CaMg2Au4Zn (#166) / DFT (r2SCAN) / shear modulus of elasticity: 20.5 GPa / E: 55.8 GPa / transverse contraction ratio: 0.36 / theoretical density: 10.2 g/cc / B: 61.3 GPa / universal anisotropy index A^U: 3.0